Crystal; Symmetry; Case; Theory; Remark; Result
(010) 180° domain wall in orthorhombic Pca21 ZrO2; -; Pbca-like wall (tetragonal pattern reversed, polar layers in register), -1% biaxial strain across the polar axis; HSE06 on r²SCAN+rVV10 geometries; not checked against measurements; "wall energy -22 mJ/m²; barrier for the whole wall to move one step (with oxygen crossing the cation plane) 207.0 mJ/m²"
boron–cobalt neutral-atom pair in isolation; -; lowest of the calculated electronic states; scalar-relativistic r²SCAN; -; "energy of the next electron configuration found above the lowest (1.1 Å apart) 0.61 eV; energy of the next electron configuration found above the lowest (1.2 Å apart) 0.16 eV; energy of the next electron configuration found above the lowest (1.3 Å apart) 0.24 eV; energy of the next electron configuration found above the lowest (1.4 Å apart) 0.58 eV"
corundum (Al2O3); -; carbon replacing aluminum adjacent to an oxygen interstitial, charge +2, C1 symmetry, local vibrational mode: the 2nd highest of 5; r²SCAN; its lab check passed, but had no case like this; "harmonic wavenumber 1101 cm-1; harmonic wavenumber (¹³C in place of ¹²C at the defect's C) 1071 cm-1; harmonic wavenumber (¹⁸O in place of ¹⁶O at the defect's O) 1099 cm-1; harmonic wavenumber (¹⁸O in place of ¹⁶O at an O 1.37 Å from the defect's C) 1094 cm-1"
bare TiN(100); -; "surface Ti atom (bonded to 5 N, and to C of the adsorbate; 0.1 Å above the adsorbate-free surface's top heavy atom) beside intact adsorbed W(CO)6, coverage 0.86 per nm²"; PBEsol ΔSCF on r²SCAN+rVV10 geometries; "its lab check passed, but had no case like this; its calibration, in a metal, may not carry over"; core-level Ti 2p3/2 binding energy (from the Fermi level, calibrated to one measured line) 454.69 eV
Ir(111) surface with a 1/4 ML (2×2) oxygen overlayer in fcc hollow sites; -; Si atom (bonded to O and 3 C) of intact adsorbed SiMe3(OMe), surface concentration Γ = 0.98 nm⁻²; r²SCAN ΔSCF on r²SCAN+rVV10 geometries; "its lab check passed, but had no case like this; a bond of the surface opens"; core-level Si 2p3/2 binding energy (from the Fermi level, calibrated to one measured line) 100.61 eV
Ga DB backed by three As atoms near the GaAs(110)/HfO2 interface; -; 1.0 Å into the GaAs from interface 1, the upper (110) face of GaAs against HfO2, total charge 0, reaction: Ga• + H2 → Ga-H + H; LC-ωPBE + transition-state theory with a kT/h prefactor; "one path at one site in one model; the H2 is bound to the site; the released atom ends up bonded, not free; an end point may not be fully relaxed; the products have a lower arrangement; not checked against measurements"; "log10 of the zero-point-corrected reverse rate per second (at 125 °C) 7.2; log10 of the zero-point-corrected reverse rate per second (at 400 °C) 9.8"
La,Si-codoped polar orthorhombic (Pca2_1) HfO2 with La on 6.25% and Si on 3.12% of the cation sites and compensating vacancies on 1.56% of the O sites; -; zero external stress, random alloy modelled by one Hf29La2SiO63 SQS; GGA-PBEsol; "not checked against measurements; a more distorted form of the stress-free polar phase is lower"; "lattice constant a 5.263 Å; lattice constant b 5.060 Å; lattice constant c 5.085 Å"
Mo surface vacancy on bcc Mo(110); -; unreconstructed; r²SCAN; not checked against measurements; "Vineyard attempt frequency (along [001]) 130 THz; magnitude of the saddle's imaginary frequency (along [001]) 2.2 THz"
rhombohedral GeTe; -; boron replacing tellurium; HSE; -; "distance from the B atom to its nearest neighbour, Ge (charge -3) 2.24 Å; displacement of the B atom from the lattice site (charge -3) 0.18 Å"
gas-phase reaction GeMe4 + HF → GeMe3F + CH4; -; -; transition-state theory on ωB97M-V//PBE0-D3(BJ); "not checked against measurements; the barrier from the reactants' complex may be much higher"; "log10 of the rate per molecule in s⁻¹ under 100 Pa of the co-reactant (200 °C) -12.4; log10 of the rate per molecule in s⁻¹ under 100 Pa of the co-reactant (300 °C) -9.7; log10 of the rate per molecule in s⁻¹ under 100 Pa of the co-reactant (400 °C) -7.7"
Si(100)-(2×1) with two Cl per dimer, one on each dimer atom; -; reaction Cl* + AsH3 → AsH2* + HCl, surface cell area 1.18 nm²; optB88-vdW//r²SCAN+rVV10; not checked against measurements; reaction energy (from the separated reactants to the separated products) 0.30 eV
AlH2Cl* dissociation to AlHCl* + H* at the (111) surface of copper; -; -; harmonic transition-state theory on r²SCAN+rVV10//rev-vdW-DF2; the same calculation in rev-vdW-DF2 missed its lab check on barriers; "log10 of the forward rate constant in s⁻¹ (200 °C) 12.8; log10 of the forward rate constant in s⁻¹ (300 °C) 12.9; log10 of the forward rate constant in s⁻¹ (400 °C) 12.9; log10 of the backward rate constant in s⁻¹ (300 °C, per site at unit coverages) 11.5; log10 of the reaction probability per collision from the gas (300 °C) 0.0"
H-loss channel forming PF2⁻ in DEA to gaseous PHF2; -; -; PBE0-D3(BJ)//ωB97X-D3(BJ); not checked against measurements; thermochemical threshold energy at 0 K 2.36 eV
splitting of the free MgBr⁺ molecular ion into a singly charged magnesium cation and a neutral bromine atom; -; -; ωB97M-V//ωB97X-D3(BJ); not checked against measurements; dissociation energy at 0 K 2.55 eV
perovskite SrTiO3 with 2 Ta for Ti and 1 Sr vacancy in 8 formula units; -; lowest arrangement found, stress-free, space group P2, pseudocubic axes a ≤ b ≤ c; r²SCAN+rVV10; "this method missed its lab check; the cell is polar, so this may be a frozen ferroelectric's response; omits the quantum motion that keeps real SrTiO3 non-polar"; "soft-mode frequency along a 75 cm-1; soft-mode frequency along b 64 cm-1; soft-mode frequency along c 162 cm-1; soft-mode share of the ionic permittivity along a 0.71; soft-mode share of the ionic permittivity along b 0.18; soft-mode share of the ionic permittivity along c 0.21"
non-crystalline InGaZnO4; -; "In atom (bonded to 5 O and 1 H; to 5 O without the defect; 1.97 Å from the defect) at interstitial H (charge -1; as H on metal; nearest metals In at 1.9 Å, In at 2.0 Å, Zn at 3.3 Å, Zn at 3.3 Å and Ga at 3.3 Å)"; r²SCAN; "such values missed their lab check, which had only other elements; a learned potential made the glass; usually not the lowest form at this charge"; "quadrupole coupling C_Q of ¹¹⁵In 195 MHz; field-gradient asymmetry η 0.22"
Al(N)3 dangling-bond defect near the interfaces of Si3N4 with the polar faces of Al0.25Ga0.75N; -; 0.7 Å into the Al0.25Ga0.75N from interface 1, the metal face, (0001), of Al0.25Ga0.75N against Si3N4, total charge +1, reaction: Al-H + H on an anion → bare Al + H2; HISS; "one path at one site in one model; not checked against measurements"; "forward barrier 1.15 eV; reverse barrier 0.19 eV; reaction energy (final less initial state) 0.96 eV"
the gas-phase reaction Ge(dmamp)2 + HF → GeF(dmamp) + Hdmamp; -; dmamp: 1-dimethylamino-2-methyl-2-propoxo; transition-state theory on ωB97M-V//PBE0-D3(BJ); "not checked against measurements; the reactants first form a complex; the barrier from the reactants' complex may be much higher"; "log10 of the rate per molecule in s⁻¹ under 100 Pa of the co-reactant (200 °C) 2.5; log10 of the rate per molecule in s⁻¹ under 100 Pa of the co-reactant (300 °C) 2.4; log10 of the rate per molecule in s⁻¹ under 100 Pa of the co-reactant (400 °C) 2.4"
substrate-free MoS2 monolayer with sulfur vacancies on 1/16 of its top-face S sites and adsorbed XeF2; -; 0.72 intact molecules per nm²; r²SCAN+rVV10; at best metastable, as a reacted form is lower in r2SCAN+rVV10; "net Bader charge on the adsorbate -0.03 e; vacuum level shift on adsorption -0.05 eV"
beta-Si3N4; P63/m; interstitial C, charge +2, atom: C with 2 N at 1.39 Å and 2 Si at 2.04 to 2.05 Å, part of the defect; r²SCAN; -; Bader charge of C (ground state) 0.48 e
Td-IrTaTe4; -; r²SCAN geometry, a < b < c setting; PBEsol + Boltzmann transport with a constant mean free path; "not checked against measurements; without dispersion, so weakly bound layers or chains may lie too far apart; its Fermi surface is small, so slight doping could change this greatly"; "transverse orbital magnetoresistance Δρ/ρ (averaged over three axes, with field times mean free path at 100 T nm) 4.9 %; transverse orbital magnetoresistance Δρ/ρ (averaged over three axes, with field times mean free path at 1000 T nm) 150 %; longitudinal orbital magnetoresistance Δρ/ρ (averaged over three axes, with field times mean free path at 100 T nm) 1.8 %; longitudinal orbital magnetoresistance Δρ/ρ (averaged over three axes, with field times mean free path at 1000 T nm) 14 %"
VSi2; P6_222, hexagonal; randomly placed Si vacancies, 5% of Si sites, equivalent to 3.2 per 100 total lattice sites; GGA-PBEsol; -; "typical distance from V to the nearest V 3.04 Å; typical distance from V to the nearest Si 2.46 Å; typical distance from Si to the nearest Si 2.46 Å"
a-In–Ga–Zn–O with cation ratio In:Ga:Zn = 10:1:1; -; "O atom (bonded to 2 In and 1 Zn; 1.83 Å from the defect) at interstitial H (charge -1; as a hydroxyl; nearest metals In at 2.5 Å, In at 2.8 Å, In at 2.8 Å, Ga at 2.8 Å and Zn at 2.9 Å)"; r²SCAN; "not checked against measurements; a learned potential made the glass; it may ionize in a larger cell; metals trap two of the electrons, and in HSE06 such forms are almost never as stable as charge +1; includes a lasting rearrangement of the glass; without the cell's charged background, about 0.2 eV higher per unit of positive charge; with the core hole its sign may differ"; "initial-state O 1s binding-energy shift (relative to its element's mean in the defect-free film) -0.04 eV; initial-state O 1s binding-energy shift (relative to the same atom without the defect) 0.19 eV"
a free-standing (100) film of 6 cation layers cut from body-centred tetragonal (P42/mnm) ZnO; -; indexed on a 5.5 × 5.5 × 3.3 Å cell, bare; one-shot HSE06 on r²SCAN+rVV10 orbitals and geometries; not checked against measurements; "surface energy (mean of both faces) 0.67 J/m²; energy relative to the bulk wurtzite (P63mc) phase 175.3 meV per cation; energy of the crystal that it was cut from relative to the bulk wurtzite (P63mc) phase 50.7 meV per cation"
(10-10) 180° domain wall in wurtzite Al0.833Gd0.167N; -; IDB* zigzag inversion boundary, a single random decoration of 216 lattice sites; r²SCAN+rVV10; -; "lattice constant a (of a single domain) 3.228 Å; lattice constant c (of a single domain) 5.114 Å"
gas-phase reaction Ru(C2H5)Cp(CO) + Si(OH)(NH2)3 → RuH(OSi(NH2)3)(C2H5)Cp(CO); -; "second reactant: a molecular model of a silanol on nitride; surface modeled: silicon nitride"; ωB97M-V//ωB97X-D3(BJ); "not checked against measurements; a species has a lower, rearranged form"; "reaction enthalpy at 298 K 51.5 kJ/mol; Gibbs energy of reaction at 100 °C and 1 bar 123.8 kJ/mol; Gibbs energy of reaction at 200 °C and 1 bar 144.2 kJ/mol; Gibbs energy of reaction at 300 °C and 1 bar 164.6 kJ/mol; Gibbs energy of reaction at 400 °C and 1 bar 185.0 kJ/mol"
O vacancy filled by one H in amorphous In-Ga-Zn oxide, In:Ga:Zn atomic ratio 1:4:1; -; average over sites; HSE06 + transition-state theory with r²SCAN prefactors; "a learned potential made the glass; not checked against measurements"; "log10 of the lowest-barrier hop's rate per second (charge +1, H moves among the metals, at 100 °C) -13.6; log10 of the lowest-barrier hop's rate per second (charge +1, H moves among the metals, at 250 °C) -5.8; log10 of the lowest-barrier hop's rate per second (charge +1, H moves among the metals, at 400 °C) -1.6"
the gas-phase dissociative electron attachment e⁻ + InOCl → InCl + O⁻; -; -; ωB97M-V//ωB97X-D3(BJ); not checked against measurements; thermochemical threshold energy at 0 K 0.60 eV
dissociative electron capture by gaseous PbOCl2 to give PbCl2 + O⁻; -; -; ωB97M-V//ωB97X-D3(BJ); not checked against measurements; thermochemical threshold energy at 0 K -0.65 eV
reaction of adsorbed H2O with adsorbed I to form adsorbed HI and adsorbed OH on the Si-terminated (111) facet of NiSi2; -; -; optB88-vdW//rev-vdW-DF2; not checked against measurements; reaction energy (each species adsorbed separately) 0.17 eV
the reaction SiClI* → SiCl* + I* on Si-terminated CoSi2(111); -; -; harmonic transition-state theory on r²SCAN+rVV10//rev-vdW-DF2; "the same calculation in rev-vdW-DF2 missed its lab check on barriers; the saddle has no imaginary mode on a rigid slab"; "log10 of the forward rate constant in s⁻¹ (200 °C) 10.3; log10 of the forward rate constant in s⁻¹ (300 °C) 10.8; log10 of the forward rate constant in s⁻¹ (400 °C) 11.1; log10 of the backward rate constant in s⁻¹ (300 °C, per site at unit coverages) 5.0"
gaseous Rh(OAc); -; name: (acetato)rhodium; ωB97M-V//ωB97X-D3(BJ); a ground state's spin is unsure; "Rh 5s share of the extra electron's orbital in the relaxed anion 80 %; O 2p share of the extra electron's orbital in the relaxed anion 5 %; share of the extra electron's orbital in the relaxed anion that lies outside the free atoms' occupied shells 14 %; root-mean-square radius of the extra electron's orbital in the relaxed anion 2.4 Å"